Computed values

When orthorhombic CrTe5 in No. 63 is calculated with PBEsol+SOC, the net magnetic moment is 0.35 μB/atom.
When monoclinic Y4FeRuCo2 in No. 6 (+0.75% biaxial strain in the (010) plane) is calculated with hybrid DFT (HSE06) (remark: doubtful: the cell isn't fully relaxed), the calculated band gap is 0.00 eV.
We ran DFT (PBEsol) on Y6ScInN8 in P2/m (+1.6% uniaxial strain along [100], other dimensions held) and found that its hole mass (harmonic mean over directions) is 0.434 m_e, its energy relative to the unstrained cell is 3.381 meV/atom and its uniaxial stress, positive in tension is 5.056 GPa.
We ran sX-LDA on trigonal VS2 in No. 164 (on the lattice of SeS2) and found that its net magnetic moment is 0.33 μB/atom.